Computed values

Compound  Symmetry  Functional  Energy of formation [eV/atom]
(NH₄)₂RuCl₆  Fm3̄m, No. 225  r²SCAN+rVV10  -0.76
Sc₅In₂Sb  I4/mcm, No. 140  r²SCAN  -0.59
NaSnAsSe3  P21/m  r²SCAN+rVV10  -0.54
Mn₂ScO₅  Pbam, No. 55  r²SCAN+U  -2.57
Ba₄Ir  Cmmm, No. 65  r²SCAN+rVV10  -0.17
Hf₃ZrRh₂  P4/mmm, No. 123  r²SCAN  -0.61
Li₂Ag₂ZnF₆  C2/m, No. 12  r²SCAN  -2.26
CaV₄O₈  C2/m, No. 12  r²SCAN+U  -2.61
Tl₂WOF₅  I4mm, No. 107  r²SCAN+U+rVV10  -2.35
PdSe₂S₄Cl₂  P1̄, No. 2  r²SCAN+rVV10  -0.24
KCaTbBr₆  P3̄1c, No. 163  r²SCAN+rVV10  -2.17
HoPd₂Sn  Fm3̄m, No. 225  r²SCAN  -0.92
LaIn₂Sb  P4/mmm, No. 123  r²SCAN+rVV10  -0.69
TlAgPaTe3  Cmcm  r²SCAN+rVV10  -0.70
LaPd8  I4/mmm  r²SCAN  -0.35
Cs₄SrMg₃F₁₂  R3̄m, No. 166  r²SCAN  -3.56